Task: estimate the LDA result for a Ge atom occupying a Ga lattice site in Ga2InAs2Sb in Cm ((001) biaxial strain ε∥ = -1% (ordered-cell indexing), 1 of 10 sublattice sites).
Answer: theoretical gap between filled and empty levels 0.000 eV